Computed values

When RbSc2Br7 (space group Cmmm) is calculated with PET-MAD-S 1.6 (machine-learned potential), the ΔH$_{f}$ is -2.00 eV atom⁻¹.

We ran DFT-HSE06 on Ga2PAs (space group Cm) and found that its ΔH$_{f}$ is -0.48 eV atom⁻¹.

When Cd$_{3}$MgSTe$_{3}$ (space group R3m) is calculated with TM, the ΔH$_{f}$ is -0.50 eV atom⁻¹.

We ran DFT (LDA) on Mg2RhIn3 (space group R-3m) and found that its ΔH$_{f}$ is -0.15 eV atom⁻¹.

We ran PET-OMAD-S+D3(BJ) (machine-learned potential) on AlBrI$_{2}$ (space group P-1) and found that its ΔH$_{f}$ is -1.06 eV atom⁻¹.

We ran WC on Ag2MgI4 (space group P-42m) and found that its ΔH$_{f}$ is -0.70 eV atom⁻¹.

We ran DFT (LDA) on Mg2HgGe (space group Fm-3m) and found that its ΔH$_{f}$ is -0.23 eV atom⁻¹.

We ran DFT-HSE06 on Al$_{5}$As$_{2}$Sb$_{3}$ (space group R-3m) and found that its ΔH$_{f}$ is -0.09 eV atom⁻¹.

We ran r2SCAN+rVV10+SOC on Be$_{2}$Ge$_{2}$P$_{3}$Sb (space group C2) and found that its ΔH$_{f}$ is -0.21 eV atom⁻¹.

We ran DFT (LDA) on LiCuAl2S4 (space group I-4) and found that its ΔH$_{f}$ is -1.16 eV atom⁻¹.

We ran r2SCAN+SOC on LaAg2HgSi (space group I4mm) and found that its ΔH$_{f}$ is -0.39 eV atom⁻¹.

When Cd$_{2}$SrK$_{2}$S$_{4}$ (space group C2/m) is calculated with DFT-HSE06, the ΔH$_{f}$ is -1.28 eV atom⁻¹.

When InSrK$_{2}$ (space group P4/mmm) is calculated with DFT-r2SCAN, the ΔH$_{f}$ is 0.10 eV atom⁻¹.

We ran PET-OMat-S+D3(BJ) (machine-learned potential) on I$_{4}$BrCl (space group C2) (remark: doubtful: it relaxed to a cell whose proportions differ from the given one's by over 8%) and found that its ΔH$_{f}$ is -0.51 eV atom⁻¹.

We ran DFT-PBEsol on CuCs$_{2}$Fr$_{2}$Br$_{3}$ (space group Cmmm) and found that its ΔH$_{f}$ is -1.22 eV atom⁻¹.

When ZnCaGe$_{2}$ (space group R-3m) is calculated with AM05, the ΔH$_{f}$ is -0.22 eV atom⁻¹.